{"formula": "Lu2Mn3Ru", "sg": "P63/mmc", "xc": "r²SCAN", "largest site-resolved magnetic moment [Bohr magnetons]": 3.51, "magnetisation μ_0M [T]": 0.00, "magnitude of the spin polarization at the Fermi level [%]": 0.0, "energy of the lowest non-ferromagnetic order relative to the ferromagnetic state [meV per magnetic atom]": -245}
{"formula": "CaTmNiGe₃", "sg": "No. 191", "xc": "r²SCAN", "remark": "4f levels left out", "calculated energy gap [eV]": 0.00}
{"formula": "Li₃Cu₂Cr₅Se₁₀", "sg": "No. 160", "case": "element: Cu", "xc": "r2SCAN+rVV10", "avg. E_bind of Cu in the lattice [eV atom⁻¹]": 0.33, "relative volume increase over the lattice with all copper extracted [%]": 7.7, "E_hull of the fully Cu-depleted phase (that phase excluded from the hull) [meV per atom]": 26, "average binding energy per Cu atom [eV]": 0.33, "hull distance of the fully Cu-depleted structure [meV per atom]": 26}
{"formula": "Rb₂MnCl₅", "sg": "No. 123", "case": "transition: Néel", "xc": "r2SCAN linear response, mean field", "molecular-field Néel point from a linear-response calculation [K]": 251}
{"formula": "La₄ScMg₃", "sg": "No. 65", "xc": "PBE", "atomic volume [Å³/atom]": 31.1}
{"formula": "K₂GeAs₂", "sg": "No. 72", "xc": "r²SCAN", "total magnetic moment per atom [μB/atom]": 0.00}
{"formula": "BaAlSiH", "sg": "No. 156", "xc": "PBE", "density ρ [g cm⁻³]": 3.79, "ΔE vs. competing phases [meV per atom]": -67, "cohesive energy of the solid [eV atom⁻¹]": 3.49}
{"formula": "Eu2TiWO6", "sg": "Fm-3m", "xc": "r²SCAN", "atomic volume [Å³/atom]": 12.2}
{"formula": "SrZrGeO₅", "sg": "No. 15", "xc": "PBEsol", "atomic volume [Å³/atom]": 14.0}
{"formula": "CaNiIn₄", "sg": "No. 63", "xc": "r²SCAN", "incompressibility [GPa]": 62}
{"formula": "LiAgPS₃", "sg": "No. 162", "xc": "HSE06", "calculated minimum direct energy gap [eV]": 2.78}
{"formula": "lanthanum triiodide", "sg": "No. 176", "xc": "r²SCAN", "electronic dielectric permittivity ε_el (r2SCAN meta-GGA)": 5.19}
{"formula": "SrPtSi", "sg": "No. 198", "xc": "r2SCAN, harmonic", "lowest Γ-point optical phonon frequency (r2SCAN, negative if imaginary) [cm^-1]": 62, "maximum Γ-point phonon frequency ω_max (r²SCAN, no non-analytic term correction) [cm^-1]": 389, "r2SCAN minimum phonon frequency ω_min over cell-doubling modes (< 0 if imaginary) [cm^-1]": 49, "largest imaginary phonon frequency (r2SCAN, given as negative, 0 if none) [cm^-1]": 0, "r²SCAN maximum phonon frequency ω_max [cm^-1]": 394, "average phonon frequency ⟨ω⟩ calculated with r2SCAN [cm^-1]": 174}
{"formula": "NbCoPd2", "sg": "I4/mmm", "case": "double counting: fixed, kelvin: 600", "xc": "PBEsol+DMFT at 600 K with a fixed double counting, paramagnetic", "E_g (DMFT, paramagnetic) [eV]": 0.0, "mass renormalisation factor within DMFT": 1.8, "Sommerfeld coefficient γ per formula unit from DMFT [mJ/(mol K²)]": 16.0, "largest long-lived local moment along one axis in paramagnetic DMFT [Bohr magnetons]": 0.7, "largest DMFT instantaneous on-site magnetic moment (z component) [Bohr magnetons]": 1.74}
{"formula": "Na2MnFeO4", "sg": "P2/c", "xc": "r²SCAN", "ΔE_f [eV atom⁻¹]": -1.89}
{"formula": "Li₂BaSrH₆", "sg": "No. 225", "xc": "G0W0 with the Bethe-Salpeter equation (from r2SCAN)", "calculated G0W0+BSE optical gap [eV]": 3.94, "lowest zero-momentum exciton energy E_X (G0W0/BSE) [eV]": 3.94, "calculated E_b of the optical-gap exciton [eV]": 0.18}